First-principles data

compound & case & theory & remark & result \\
\hline
a-Si$_3$N$_4$ with an areal density of 4.3 per nm² for NH$_2$ and 4.3 per nm² for NH & reaction [C11H19O2]* + Ru(EtCp)2 → EtCp* + [C11H19O2]Ru(EtCp) (Ru(EtCp)2 = bis(ethylcyclopentadienyl)ruthenium) at a full inhibitor layer of 2,2,6,6-tetramethyl-3,5-heptanedione (enol) (bound by Hthd + NH2* → C11H19O2* + NH3; 1.7 per nm²), less one molecule per cell,, lateral cell area: 1.16 nm² & HSE06-D3(BJ)//r²SCAN+rVV10 & not checked against measurements; from a constrained structure, not a true saddle; its edge-sharing tetrahedra may be unusually reactive; one patch of a glass that a learned potential made; the reference layer relaxed to a lower form; the slab has a lower form & apparent barrier (transition state vs. separated reactants) 6.70 eV \\
gas-phase reaction Mg(MeCp)2 → Mg(MeCp) + MeCp & - & ωB97M(2)//PBE0-D3(BJ) & not checked against measurements & bond dissociation enthalpy at 298 K 323.6 kJ mol⁻¹ \\
AcOOH-mediated oxidation of the silicon model compound SiH(SiH$_3$)(OH)–SiH$_3$ at its Si–Si bond in water & stepwise oxidative pathway, 1 M etchant, 3 added explicit waters & ωB97M-V/C-PCM//B3LYP-D4 & this method missed its lab check; in ωB97M-V/SMD it lies below a neighboring minimum, so is no barrier from that side & relative Gibbs free energy of TS1 (Si-O bond forming and 2 H transfers, 25 °C, separated reactants set to zero) 83.2 kJ mol⁻¹ \\
uncovered (0001) face of cobalt & surface Co atom (bonded to 9 Co, and to S of the adsorbate; level with the adsorbate-free surface's top heavy atom) beside reacted MeSO3H (split into CH3O2S (on Co) and OH (on Co)), surface coverage 1.19 nm⁻² & RPBE ΔSCF on r²SCAN+rVV10 geometries & its lab check passed, but had no case like this; other products may be lower; about the mean of a spin-split line & XPS chemical shift of Co 2p3/2 from the substrate component -0.06 eV \\
Si0.5Ge0.5(100)-(2×1), with one Cl on each dimer atom & SiH4 adsorbed, 1.22 nm² cell, gas at 10 Pa & transition-state theory on optB88-vdW//r²SCAN+rVV10 & not checked against measurements; one random arrangement of the alloy & common logarithm of the fraction of sites occupied by the intact molecule at equilibrium at 250 °C, disregarding reactions -7.7 \\
Ni_Al at the Σ7 (321)[-111] STGB in CsCl-type NiAl & 3.26 solute atoms/nm² & LAK + Landauer transport & the same calculation in r2SCAN missed its lab check on pure metals' clean boundaries; may not be converged & excess specific resistance relative to the clean boundary 0.051 fΩ m²; RA 0.842 fΩ m²; mean electron reflection probability 46.7 %; area-normalised Landauer conductance, G/A 0.5553 ×10¹⁵ S/m² \\
diffusion of the interstitial H in bulk Al3Sc & - & r2SCAN & this method missed its lab check & migration energy 0.16 eV \\
α-quartz SiO$_2$ & ($\mathrm{V_{O}}$–$\mathrm{H_{i}}$) defect complex, charge +1, C1 symmetry, local vibrational mode: the highest of 2 found about its light atoms, mainly a stretch of Si-H & r2SCAN & further local modes may be missing & proportion of the vibrational mode's kinetic energy localised on the hydrogen of the defect 0.97; kinetic energy fraction of the mode localized on a Si neighbor at 1.47 Å from the defect H 0.03; angle of the mode eigenvector to the crystallographic c axis at the defect's hydrogen atom 67 deg \\